DFT results

crystal; symmetry; system; measured; method; remark; result
a bilayer of α-In2Se3 (fourfold side up) on α-In2Se3 (fourfold side down) in AbBcA AcBbA stacking; -; under a vertical pressure of 8 GPa, sites lettered from the bottom, anions in capitals; -; optB86b-vdW; "not checked against measurements; rough, as the gap is nearly or fully closed; a layer's own planes slip at some shifts, so it may keep its form only by symmetry; the stacking is a saddle in r2SCAN+rVV10 once the layers' own planes may shear; sensitive to the choice of valence shells"; "energy (enthalpy) relative to AbBcA BaCcB stacking 697.72 meV per unit cell; perpendicular distance between facing atomic planes of neighbouring layers 3.118 Å"
the reaction Ti(C2H4)(CH3)Cl2* → Ti(CH3)Cl2* + C2H4* on Al-terminated γ-TiAl(110); -; -; -; RPBE//rev-vdW-DF2; "this method puts whole depositions too far uphill; may include the slab's own magnetism"; surface reaction energy ΔE, each adsorbate in its own cell 0.57 eV
amorphous HfO₂ with 6.7×10¹⁴ OH/cm²; -; reaction O-H* + MoF6 → O-MoF5* + HF (with that O pulled off the surface), 1.19 nm² surface unit cell, gas-phase pressure of 10 Pa; -; transition-state theory on rev-vdW-DF2//r2SCAN+rVV10; "this method missed its lab check on sticking probabilities; a higher saddle may lie on the way; a lower path may exist; one patch of a glass that a learned potential made; other bonds change too; with estimated vibrations"; "log10 of the reverse rate constant in s⁻¹ at 250 °C 7.2; log10 γ (γ = reaction probability per collision) at 250 °C 0.0"
IGZO; P2/m; Rh(Ga) defect, Ga and Zn ordered in rows, charge +1, spin 1/2, about Cs symmetry, nucleus: Ga with 5 O at 1.85 to 2.19 Å, 3.4 Å from the atom with the most spin, mean of 2 alike; -; HSE06; the isotropic part lacks core polarization; "principal value of A(⁶⁹Ga) closest to zero 58.2 MHz; ⁶⁹Ga principal hyperfine coupling constant (second largest in magnitude) 58.8 MHz; largest-magnitude principal value of the ⁶⁹Ga hyperfine tensor 76.2 MHz"
the reaction ring-C6* → chain-C6* on Al-terminated θ-CuAl2(001); -; chain-C6: a chain of bare carbon atoms, ring-C6: a ring of bare carbon atoms; -; rev-vdW-DF2; -; "carbon–carbon distance in the transition structure (bond being broken) 2.52 Å; imaginary frequency of the transition state (magnitude, rigid slab) 174 1/cm; ZPVE correction to the forward barrier height -0.10 eV"
beta-silicon nitride; P6₃/m; Bi(Si) defect, μ_tot(q = +1) = 0 μB, μ_tot(q = 0) = 1 μB; -; r2SCAN; "one charge is never the lowest (negative U); this method missed its lab check"; "(+/0) defect level above the top of the valence band 1.44 eV; (+/0) defect level below the bottom of the conduction band 3.55 eV"
rhodium; Fm3̄m; (2 4 3) slab, unreconstructed (111) vicinal; Rh (Fm-3m): work function 4.65 eV (mean of literature values, surface cleanliness less certain); RPBE on rescaled PBEsol geometries; not checked against measurements; E_vac − E_F 4.6 eV
gaseous AlMe2(NH2); -; name: amidodimethylaluminium; -; ωB97M-V//ωB97X-D3(BJ); "more diffuse functions might bind the anion more; the ion is at best metastable"; √⟨r²⟩ of the excess-electron orbital at the anion's equilibrium structure 3.1 Å